DFT results

## a-InGaZnO (In:Ga:Zn = 1:3:2), O atom (bonded to 2 Ga and 1 Zn; 3.06 Å from the defect) at an O vacancy holding one H (charge +1; as H on metal; the missing O was bonded to 2 Ga and 1 Zn; nearest metals Ga at 1.7 Å, Zn at 1.9 Å, Ga at 2.1 Å, Ga at 2.9 Å and In at 3.5 Å)
DFT (r2SCAN) results
remark: such values missed their lab check; a learned potential made the glass
¹⁷O QCC (C_Q): 5.86 MHz
EFG asymmetry parameter η: 0.19

## Si0.5Ge0.5(100)-(2×1) with its dimer atoms each bearing one F, etch step (*Ge)2(*SiF)GeF + F(g) → (*Ge)2GeF2 + *SiF• (F• breaking the Ge-Si dimer bond, from the Ge side), 1.22 nm² cell
HSE06-D3(BJ)//r2SCAN+rVV10 results
remark: this method missed its lab check on barriers; a barrierless path may exist; its electronic state is in doubt; one random arrangement of the alloy; semilocal DFT tends to lower or remove radicals' barriers
ETS − EIS: 0.22 eV
transition-state energy relative to the separated reactants: -2.45 eV
backward reaction barrier: 0.58 eV